DFT results

## hydroxylated α-cristobalite SiO2(101) (single silanols, 4.9 OH/nm²), band of the antisymmetric C-H stretch of CH3 bonded to Si (6 modes per cell) at the reacting site before the step O-SiMe3* + SiH2(NEt2)2 → O-SiH2(NEt2)* + SiMe3(NEt2) (earlier: SiMe3(NMe2) binds at O-H and loses NMe2 as HNMe2), cell area 1.6 nm²
PBEsol results
remark: not checked against measurements; rough, from few k-points
integrated IR absorption intensity per cell, summed over both in-plane polarisations: 15 km/mol

## RuSi in Pm-3m, #221, vanadium diffusing by the vacancy mechanism, substitutional on the Ru site, paired with a Ru vacancy, chemical potentials limited by the elemental phases or spontaneous vacancy formation, competing compounds neglected
r2SCAN results
remark: this method missed its lab check; an upper bound; diffusion in real samples may be far faster
activation energy for diffusion including vacancy formation in the ruthenium-rich limit: 4.48 eV
activation energy for diffusion including vacancy formation in the silicon-rich limit: 4.21 eV

## reaction HI* → H* + I* on Mo(110) precovered with 2.3 (Cp) per nm², surface cell area 1.75 nm²
harmonic transition-state theory on optB88-vdW//rev-vdW-DF2 results
remark: the same calculation in rev-vdW-DF2 missed its lab check on clean surfaces' barriers; the saddle is mainly another motion than the bond's breaking
log10 of the forward rate constant in s⁻¹ at 200 °C: 12.5
log10 of the forward rate constant in s⁻¹ at 300 °C: 12.6
log10 of the forward rate constant in s⁻¹ at 400 °C: 12.6
log10 of the reverse reaction rate per site in s⁻¹ at unit coverages and 300 °C: -8.8

## monoclinic HfO2 in P2_1/c, #14, Zr–Nb complex (Zr_Hf–Nb_Hf), charge 0, spin 1/2, about C1 symmetry, nucleus: Hf with 7 O at 2.05 to 2.24 Å, 3.39 Å from the atom with the most spin
DD-PBE0 on HSE06 geometries results
net spin within the atom's Voronoi cell: 0.005 electrons

## Mg at the Σ5(001) twist GB in fcc Ir, solute coverage 1.35 atoms/nm²
RPBE results
remark: the same calculation in r2SCAN missed its lab check
solute segregation energy from its most stable site in bulk Ir to the most favourable segregation site (negative for exothermic segregation): -0.53 eV

## amorphous indium gallium oxide with an atomic In:Ga ratio of 3:1, O atom (bonded to 3 In and 1 Ga at 2.06 to 2.22 Å), sample 6, generated by quenching, no defect introduced
r2SCAN results
remark: such values missed their lab check; a learned potential made the glass
¹⁷O quadrupole coupling C_Q (eQV_zz/h): 1.80 MHz
electric-field-gradient (EFG) asymmetry η: 0.49

## the gas-phase protolysis SiCl(NH2)3 + NH3 → Si(NH2)4 + HCl
transition-state theory with Eckart tunneling on r²SCAN-D4//ωB97X-D3(BJ) results
remark: the same calculation in ωB97M-V missed its lab check on rates
log10 k_HPL at 100 °C (k in cm³/molecule/s): -18.0
log10 k_HPL at 200 °C (k in cm³/molecule/s): -17.2
log10 k_HPL at 300 °C (k in cm³/molecule/s): -16.7
log10 k_HPL at 400 °C (k in cm³/molecule/s): -16.2

## HCOOH* dissociation to CHOH* + O* on PF3/Ru(0001) with 2.9 PF3 species/nm², surface cell area 1.02 nm²
rev-vdW-DF2 results
remark: this method missed its lab check on clean surfaces' barriers; an adsorbed state may be short-lived
reverse barrier height, E_b,rev, from products at infinite separation on the surface: 1.26 eV